Simulation summary

r2SCAN+rVV10 gives MoSbOF₉ (P2₁/c) a mean net atomic charge of Mo from Bader analysis of 3.02 e, a mean net atomic charge of Sb from Bader analysis of 3.40 e, a mean net atomic charge of O from Bader analysis of -0.62 e and a mean net atomic charge of F from Bader analysis of -0.64 e.

DFT (r2SCAN) gives MgIrZnSi (P6₃mc) a mean net atomic charge of Mg from Bader analysis of 1.62 e, a mean net atomic charge of Ir from Bader analysis of -2.63 e, a mean net atomic charge of Zn from Bader analysis of 0.13 e and a mean net atomic charge of Si from Bader analysis of 0.88 e.

r2SCAN+U predicts that rhodochrosite (MnCO3) (R-3c) has a mean net atomic charge of Mn from Bader analysis of 1.62 e, a mean net atomic charge of C from Bader analysis of 2.37 e and a mean net atomic charge of O from Bader analysis of -1.33 e.

DFT (r2SCAN) gives SrCdInGa2 (I-4m2) a mean net atomic charge of Sr from Bader analysis of 1.38 e, a mean net atomic charge of Cd from Bader analysis of -0.18 e, a mean net atomic charge of In from Bader analysis of -0.10 e and a mean net atomic charge of Ga from Bader analysis of -0.55 e.

r2SCAN+rVV10 predicts that C₁₄H₈Cl₂F₄Hg₂O₂ (Cc) has a mean net atomic charge of Hg from Bader analysis of 0.74 e, a mean net atomic charge of H from Bader analysis of 0.07 e, a mean net atomic charge of C from Bader analysis of 0.29 e, a mean net atomic charge of O from Bader analysis of -1.19 e, a mean net atomic charge of Cl from Bader analysis of -0.52 e and a mean net atomic charge of F from Bader analysis of -0.68 e.

DFT (r2SCAN) gives Ni₉In₂Sb (P4/mmm) a mean net atomic charge of Ni from Bader analysis of -0.16 e, a mean net atomic charge of In from Bader analysis of 0.54 e and a mean net atomic charge of Sb from Bader analysis of 0.35 e.

DFT (r2SCAN) predicts that TiRhPt₄ (C2/m) has a mean net atomic charge of Ti from Bader analysis of 1.67 e, a mean net atomic charge of Rh from Bader analysis of 0.03 e and a mean net atomic charge of Pt from Bader analysis of -0.43 e.

r2SCAN+U predicts that Ba3Fe2RhO9 (P-3m1) has a mean net atomic charge of Ba from Bader analysis of 1.60 e, a mean net atomic charge of Fe from Bader analysis of 1.88 e, a mean net atomic charge of Rh from Bader analysis of 1.91 e and a mean net atomic charge of O from Bader analysis of -1.16 e.

r2SCAN+rVV10 gives CdGa₂Te₂Se₂ (C2) a mean net atomic charge of Cd from Bader analysis of 0.69 e, a mean net atomic charge of Ga from Bader analysis of 0.88 e, a mean net atomic charge of Te from Bader analysis of -0.47 e and a mean net atomic charge of Se from Bader analysis of -0.75 e.

DFT (r2SCAN) gives K2B6H6 (Fm-3m) a mean net atomic charge of K from Bader analysis of 0.86 e, a mean net atomic charge of B from Bader analysis of 0.40 e and a mean net atomic charge of H from Bader analysis of -0.68 e.

r2SCAN+U+rVV10 gives HgMoCl₅ (P-1) a mean net atomic charge of Hg from Bader analysis of 0.87 e, a mean net atomic charge of Mo from Bader analysis of 1.72 e and a mean net atomic charge of Cl from Bader analysis of -0.52 e.

DFT (r2SCAN) gives NbCo3 (R-3m) a mean net atomic charge of Nb from Bader analysis of 1.21 e and a mean net atomic charge of Co from Bader analysis of -0.40 e.

DFT (r2SCAN) gives Ti₂CoPt₂CuAl₂ (P-4m2) a mean net atomic charge of Ti from Bader analysis of 1.50 e, a mean net atomic charge of Co from Bader analysis of -0.55 e, a mean net atomic charge of Pt from Bader analysis of -2.74 e, a mean net atomic charge of Cu from Bader analysis of -0.57 e and a mean net atomic charge of Al from Bader analysis of 1.80 e.

DFT (r2SCAN) gives Rb2Zr6O13 (C2/m) a mean net atomic charge of Rb from Bader analysis of 0.87 e, a mean net atomic charge of Zr from Bader analysis of 2.64 e and a mean net atomic charge of O from Bader analysis of -1.35 e.

DFT (r2SCAN) gives Ba₂LaAuO₆ (Fm-3m) a mean net atomic charge of Ba from Bader analysis of 1.60 e, a mean net atomic charge of La from Bader analysis of 2.07 e, a mean net atomic charge of Au from Bader analysis of 1.72 e and a mean net atomic charge of O from Bader analysis of -1.16 e.

DFT (r2SCAN) gives Ba₂Ag₈S₇ (Pmn2₁) a mean net atomic charge of Ag from Bader analysis of 0.35 e, a mean net atomic charge of Ba from Bader analysis of 1.49 e and a mean net atomic charge of S from Bader analysis of -0.83 e.

r2SCAN+rVV10 gives Tl2AgICl6 (C2/m) a mean net atomic charge of Tl from Bader analysis of 0.79 e, a mean net atomic charge of Ag from Bader analysis of 0.68 e, a mean net atomic charge of I from Bader analysis of 1.03 e and a mean net atomic charge of Cl from Bader analysis of -0.55 e.

DFT (r2SCAN) predicts that Sc₃HfZn₂ (P4/mmm) has a mean net atomic charge of Sc from Bader analysis of 1.34 e, a mean net atomic charge of Hf from Bader analysis of -1.14 e and a mean net atomic charge of Zn from Bader analysis of -1.43 e.

r2SCAN+rVV10 predicts that HgH (Fddd) has a mean net atomic charge of Hg from Bader analysis of 0.01 e and a mean net atomic charge of H from Bader analysis of -0.01 e.

r2SCAN+rVV10 predicts that Ca₂Mg₂Bi₃ (C2/m) has a mean net atomic charge of Ca from Bader analysis of 1.41 e, a mean net atomic charge of Mg from Bader analysis of 1.51 e and a mean net atomic charge of Bi from Bader analysis of -1.94 e.

DFT (r2SCAN) predicts that Sc₆OsTe₂ (P-62m) has a mean net atomic charge of Sc from Bader analysis of 1.29 e, a mean net atomic charge of Os from Bader analysis of -3.96 e and a mean net atomic charge of Te from Bader analysis of -1.89 e.

r2SCAN+rVV10 gives C₂₆H₂₆N₂S₄ (P1) a mean net atomic charge of C from Bader analysis of 0.01 e, a mean net atomic charge of H from Bader analysis of 0.03 e, a mean net atomic charge of N from Bader analysis of -1.04 e and a mean net atomic charge of S from Bader analysis of 0.22 e.

DFT (r2SCAN) gives URu2Zn20 (Fd-3m) a mean net atomic charge of U from Bader analysis of 1.25 e, a mean net atomic charge of Ru from Bader analysis of -0.82 e and a mean net atomic charge of Zn from Bader analysis of 0.02 e.

r2SCAN+U gives FeMoO₄ (P2/c) a mean net atomic charge of Fe from Bader analysis of 1.58 e, a mean net atomic charge of Mo from Bader analysis of 2.88 e and a mean net atomic charge of O from Bader analysis of -1.11 e.

DFT (r2SCAN) gives Ca12Zn6Sn (Im-3) a mean net atomic charge of Ca from Bader analysis of 1.22 e, a mean net atomic charge of Zn from Bader analysis of -1.85 e and a mean net atomic charge of Sn from Bader analysis of -2.92 e.

DFT (r2SCAN) predicts that Ta4Nb4W (I4/mmm) has a mean net atomic charge of Ta from Bader analysis of 0.14 e, a mean net atomic charge of Nb from Bader analysis of 0.09 e and a mean net atomic charge of W from Bader analysis of -0.91 e.

DFT (r2SCAN) predicts that La₂NiGe₂ (C2/m) has a mean net atomic charge of La from Bader analysis of 1.42 e, a mean net atomic charge of Ni from Bader analysis of -0.64 e and a mean net atomic charge of Ge from Bader analysis of -1.10 e.

DFT (r2SCAN) gives EuF₂ (Fm-3m) a mean net atomic charge of Eu from Bader analysis of 1.70 e and a mean net atomic charge of F from Bader analysis of -0.85 e.

r2SCAN+U+rVV10 gives ScVCl₆ (C2/c) a mean net atomic charge of Sc from Bader analysis of 2.01 e, a mean net atomic charge of V from Bader analysis of 1.78 e and a mean net atomic charge of Cl from Bader analysis of -0.63 e.

DFT (r2SCAN) gives Y3TaO7 (P1) a mean net atomic charge of Y from Bader analysis of 2.23 e, a mean net atomic charge of Ta from Bader analysis of 2.97 e and a mean net atomic charge of O from Bader analysis of -1.38 e.

DFT (r2SCAN) gives Mg₂AuAl₃ (P6₃/mmc) a mean net atomic charge of Mg from Bader analysis of 1.57 e, a mean net atomic charge of Au from Bader analysis of -3.59 e and a mean net atomic charge of Al from Bader analysis of 0.15 e.

DFT (r2SCAN) gives CaMgCu₂ (Pnma) a mean net atomic charge of Ca from Bader analysis of 1.32 e, a mean net atomic charge of Mg from Bader analysis of 1.20 e and a mean net atomic charge of Cu from Bader analysis of -1.26 e.